Computed values

When a (110) slab of CaCuBi (about 9 Å thick, with Ba for the outermost Ca) is calculated with LDA, the density of electronic states g(E) within roughly 0.2 eV on either side of the Fermi level is 0.177 states/eV per atom.